[GGA-PBEsol] AlCu2Ni2 (I4/mmm): net magnetic moment = 0.00 μB per atom
[r2SCAN+rVV10] Sn2Cs2S3 (I213): formation energy = -0.92 eV per atom
[GGA-PBE] Ir3Co5P4 (P-43m): density = 10.86 g/cm³, energy above competing phases = 13 meV/atom, cohesive energy = 5.58 eV/atom, states at Fermi level = 0.45 per eV per atom
[r2SCAN+rVV10] In8Pt3 (Pm-3m), (111)-oriented surface: surface energy = 0.99 J/m²
[VASP (PBE, full mesh)] vacancy–nitrogen defect in 7-micron silicon with a dopant density of 5E14/cm³: log10 of the dark current = -16.3 A/cm²
[GGA-PBE] Ir4LiCsSi3 (P4/mmm), (001)-oriented surface, terminated at a different atomic plane: surface energy = 0.45 J/m²
[our DFT code (PBEsol)] MgO: MgO with 1 C, 2 O, 1 Ti and 1 H added, and 1 Mg removed, in charge state +1, structure 24feab: energy from the start = -9.80 eV
[r²SCAN] CsPt2Au (C2/m), (001) surface, another cut: surface energy = 0.66 J/m²